Computed values

La₂Rh₂Ag (P2/m, no. 10) / HSE06 (remark: without LO-TO splitting) / highest optical phonon frequency at Γ 159 cm^-1
MgPb₂S₂Se (Immm, no. 71) / SevenNet-l3i5 (machine-learned potential) (remark: without LO-TO splitting) / highest optical phonon frequency at Γ 206 cm^-1
YMoN3 (Cmcm) / r2SCAN (remark: without LO-TO splitting) / highest optical phonon frequency at Γ 940 cm^-1
CaZrH6 (Fm-3m) / HSE06 (remark: without LO-TO splitting) / highest optical phonon frequency at Γ 1835 cm^-1
MoSiGe (P3212), +0.75% biaxial strain in the (0001) plane / PET-MAD-S 1.6 (machine-learned potential) (remark: without LO-TO splitting) / highest optical phonon frequency at Γ 350 cm^-1
GeS (P3m1, no. 156), +2% (0001) biaxial strain, out-of-plane dimension fixed / r²SCAN+rVV10 (remark: without LO-TO splitting) / highest optical phonon frequency at Γ 363 cm^-1
MgZn₂SeTeS (Cm, no. 8) / PBEsol (remark: without LO-TO splitting) / highest optical phonon frequency at Γ 352 cm^-1
CaGeO₃ perovskite (Pnma, no. 62), uniaxial strain ε = -0.5% along [001] / PBEsol (remark: without LO-TO splitting) / highest optical phonon frequency at Γ 753 cm^-1
Mn2CdZnO4 (I-42m) / PET-OMat-S (machine-learned potential) (remark: not the ground state; without LO-TO splitting) / highest optical phonon frequency at Γ 480 cm^-1
Ca₂MgN₂ (C2/m, no. 12), biaxial ε∥ = +1%, (001) plane / HSE06 (remark: without LO-TO splitting) / highest optical phonon frequency at Γ 576 cm^-1
La₂RhTe (R3̄m, no. 166) / PET-OMat-S (machine-learned potential) (remark: without LO-TO splitting) / highest optical phonon frequency at Γ 138 cm^-1
CuAl2-type Ta₂Ni (I4/mcm, no. 140) / PET-MAD-S 1.6 (machine-learned potential) (remark: without LO-TO splitting) / highest optical phonon frequency at Γ 321 cm^-1
La₂AlTe (P4/mmm, no. 123) / PET-OMat-S (machine-learned potential) (remark: without LO-TO splitting) / highest optical phonon frequency at Γ 187 cm^-1
Fe₆ZnGe (P4/mmm, no. 123), biaxial ε∥ = -1.6%, (001) plane / r2SCAN (remark: without LO-TO splitting) / highest optical phonon frequency at Γ 314 cm^-1
Pb4CGe3 (P-4m2), -3% biaxial strain in the (001) plane / PBEsol (remark: without LO-TO splitting) / highest optical phonon frequency at Γ 400 cm^-1
K₂BaCdBiSb (I2₁2₁2₁, no. 24) / r2SCAN (remark: without LO-TO splitting) / highest optical phonon frequency at Γ 145 cm^-1